Simulation summary

Q: What does r2SCAN give for a F_i center in ErNi2Al3 (P6/mmm, #191) (remark: 4f moments left out)?
A: The E_bind (single F interstitial) is 4.09 eV, the relaxation volume of one F interstitial is 3.9 Å^3 and the change in total magnetic moment of the cell on adding one F atom is 0.00 μ_B.

Task: estimate the r2SCAN result for a F_i center in Ti3Pt7 (C2/m, #12).
Answer: E_bind (single F interstitial) 0.57 eV, relaxation volume of one F interstitial 12.1 Å^3 and change in total magnetic moment of the cell on adding one F atom 0.00 μ_B

Task: estimate the r2SCAN result for a F_i center in Ta6CN2 (P-31m, #162).
Answer: E_bind (single F interstitial) 0.28 eV, relaxation volume of one F interstitial 6.6 Å^3 and change in total magnetic moment of the cell on adding one F atom 0.00 μ_B

Task: estimate the r2SCAN result for a F_i center in Sc5Zr3N8 (R-3m, #166).
Answer: E_bind (single F interstitial) 0.92 eV, relaxation volume of one F interstitial 12.1 Å^3 and change in total magnetic moment of the cell on adding one F atom 0.00 μ_B

Task: estimate the r2SCAN result for a F_i center in orthorhombic beryllium silicon nitride.
Answer: E_bind (single F interstitial) -2.38 eV, relaxation volume of one F interstitial 12.5 Å^3 and change in total magnetic moment of the cell on adding one F atom 1 μ_B

Task: estimate the LDA result for a F_i center in BaNi12B6 (R-3m, #166).
Answer: E_bind (single F interstitial) 0.72 eV, relaxation volume of one F interstitial 10.4 Å^3 and change in total magnetic moment of the cell on adding one F atom 0.00 μ_B

Q: What does r2SCAN give for a F_i center in delta-FeAl3Si2 (Pbcn, #60)?
A: The E_bind (single F interstitial) is 2.75 eV, the relaxation volume of one F interstitial is 10.7 Å^3 and the change in total magnetic moment of the cell on adding one F atom is 0.00 μ_B.

Q: What does r2SCAN give for a F_i center in In2Se2S (I4_1md, #109) (remark: may include the filling of a band)?
A: The E_bind (single F interstitial) is 2.07 eV.

Task: estimate the PBEsol result for a F_i center in Zr5RuSb2 (Pbcn, #60).
Answer: E_bind (single F interstitial) 3.75 eV, relaxation volume of one F interstitial 10.2 Å^3 and change in total magnetic moment of the cell on adding one F atom 0.00 μ_B

Q: What does MS2 give for interstitial F in LaPd2Al10 (Fmmm)?
A: The E_bind (single F interstitial) is 2.99 eV, the relaxation volume of one F interstitial is 8.8 Å^3 and the change in total magnetic moment of the cell on adding one F atom is 0.00 μ_B.

Task: estimate the PBEsol result for a F_i center in HfTaN (P4/nmm, #129).
Answer: E_bind (single F interstitial) 0.43 eV, relaxation volume of one F interstitial 6.1 Å^3 and change in total magnetic moment of the cell on adding one F atom 0.00 μ_B

Q: What does r2SCAN give for a F_i center in Ni3Cu (I4/mmm, #139)?
A: The E_bind (single F interstitial) is -0.96 eV, the relaxation volume of one F interstitial is 16.0 Å^3 and the change in total magnetic moment of the cell on adding one F atom is 0.88 μ_B.